Calculated properties

An N atom (in C8H25N4Zr; bonded to H, 2 C and Zr) of reacted Zr(NMe2)4 (turned into C8H25N4Zr (with H from the slab, on O)) on β-Si3N4(0001) with 6.0 OH and 6.0 NH per nm² (coverage 0.67 per nm²) was studied in r2SCAN+rVV10 (remark: the surface is metastable, as it has a lower form; other products may be lower), where its r(N-H) equals 1.02 Å, its r(N-C) equals 1.48 Å, its r(N-Zr) equals 2.38 Å and its height along the surface normal, measured from the adsorbate-free slab's topmost heavy atom equals 1.8 Å.
An N atom (in H3N2; bonded to H and N, and to 2 Ni of the surface) of the adsorbed product of the step N2H4 → NHNH2* + H* (N2H4 dissociates at a bond to H) on bare Ni(111) (coverage 1.20 per nm²) was studied in r2SCAN+rVV10 (remark: the product may have lower forms), where its r(N-H) equals 1.02 Å, its d_N-N equals 1.45 Å, its min. N-Ni bond length (to surface) equals 1.92 Å, its N-Ni bond length to surface (max) equals 1.95 Å and its height along the surface normal, measured from the adsorbate-free slab's topmost heavy atom equals 1.6 Å.